Compound, Space group, Theory, Remark, Result
monoclinic TaNbWSi6, P2, PET-MAD-S 1.6 (machine-learned potential), -, polycrystalline shear modulus in the Voigt-Reuss-Hill approximation 150.0 GPa; aggregate Young's modulus Y (VRH) 351.8 GPa; VRH Poisson's ratio 0.173; longitudinal sound velocity vl (polycrystalline) 6.768 km/s; transverse acoustic velocity vT in polycrystalline form 4.256 km/s; Debye characteristic temperature from elastic data 579.4 K
trigonal SrYZn2Ga2, P-3m1, LDA, without LO-TO splitting, highest Γ-point phonon frequency 229 cm^-1
orthorhombic SnHf2SiO8, Immm, r2SCAN, -, formation energy per atom -3.0 eV atom⁻¹
trigonal Sn2Se3Te, P3m1, BEEF-vdW, -, volume 31 A^3/atom